First-principles data

## c-Ge (Fd-3m) at a substitutional Al doping level of 3.4×10²⁰ cm⁻³ (atomic fraction 0.781%), periodic array of neutral dopants, at the undoped r2SCAN lattice, no spin-orbit coupling, conduction band edge taken at L
r²SCAN results
remark: not checked against measurements
Fermi level below the valence band edge (undoped host with as many holes in rigid bands): 0.214 eV
density of states at the Fermi level (undoped host with as many holes in rigid bands): 2.6e+21 per eV per cm³

## P63mc phase of GaN incorporating 1.2×10²¹ Be atoms per cm³ in place of 2.78% of its Ga atoms, periodic array of neutral dopants, at the undoped r2SCAN lattice, no spin-orbit coupling
LAK on r²SCAN geometries results
remark: not checked against measurements
Fermi level below the valence band edge: 0.149 eV
Fermi level below the conduction band edge: 2.860 eV

## InAs (F-43m) with C on 3.7% of the As sites (6.6×10²⁰ cm⁻³), periodic array of neutral dopants, at the undoped r2SCAN+rVV10 lattice, no spin-orbit coupling
r²SCAN results
remark: not checked against measurements
Fermi level below the valence band edge (undoped host with as many holes in rigid bands): 0.203 eV
density of states at the Fermi level (undoped host with as many holes in rigid bands): 5e+21 per eV per cm³

## c-Si (Fd-3m) at a substitutional B doping level of 2.3×10²⁰ cm⁻³ (atomic fraction 0.463%), periodic array of neutral dopants, at the undoped r2SCAN lattice, no spin-orbit coupling
TASK on r²SCAN geometries results
remark: not checked against measurements
Fermi level below the valence band edge (undoped host with as many holes in rigid bands): 0.133 eV
density of states at the Fermi level (undoped host with as many holes in rigid bands): 2.7e+21 per eV per cm³

## bulk SiGe (F-43m) in which 1.56% of the germanium sites are occupied by indium (impurity density 3.7×10²⁰ cm⁻³), ordered alloy, periodic array of neutral dopants, at the undoped r2SCAN lattice, no spin-orbit coupling
LAK on r²SCAN geometries results
remark: not checked against measurements
Fermi level below the valence band edge (undoped host with as many holes in rigid bands): 0.187 eV
density of states at the Fermi level (undoped host with as many holes in rigid bands): 3.1e+21 per eV per cm³

## Si3Ge (P-4m2) with Ga on 2.08% of the Si sites (7.5×10²⁰ cm⁻³), ordered alloy, periodic array of neutral dopants, site beside 2 Si and 2 Ge, at the undoped r2SCAN lattice, site symmetry mm2, no spin-orbit coupling
HSE06 on r²SCAN geometries results
remark: not checked against measurements; another form is close in energy, and other methods may prefer it
Fermi level below the valence band edge (undoped host with as many holes in jellium): 0.295 eV

## bulk SiGe (F-43m) in which 3.7% of the silicon sites are occupied by indium (impurity density 8.7×10²⁰ cm⁻³), ordered alloy, periodic array of neutral dopants, at the undoped r2SCAN lattice, no spin-orbit coupling
r²SCAN results
remark: not checked against measurements
Fermi level below the valence band edge (undoped host with as many holes in rigid bands): 0.328 eV
density of states at the Fermi level (undoped host with as many holes in rigid bands): 4.3e+21 per eV per cm³

## Si3Ge (P-4m2) with Al on 2.08% of the Si sites (7.5×10²⁰ cm⁻³), ordered alloy, periodic array of neutral dopants, site beside 2 Si and 2 Ge, at the undoped r2SCAN lattice, site symmetry mm2, no spin-orbit coupling
TASK on r²SCAN geometries results
remark: not checked against measurements; another form is close in energy, and other methods may prefer it
Fermi level below the valence band edge (undoped host with as many holes in rigid bands): 0.318 eV
density of states at the Fermi level (undoped host with as many holes in rigid bands): 4e+21 per eV per cm³